DFT results

| formula | system | theory | remark | In–Sb distance to the leaving group [angstrom] | magnitude of the imaginary wavenumber [cm-1] |
|---|---|---|---|---|---|
| second transition state in the aqueous oxidation of the In-Sb bond of InCl2(H2O)-SbH2 (a cluster model of InSb) by Br2 | 3 further explicit waters, etchant at 1 mol/L, multistep oxidation; at this point: In-Sb breaks | B3LYP-D4/C-PCM | the vibrations don't confirm a saddle | 3.264 | 23 |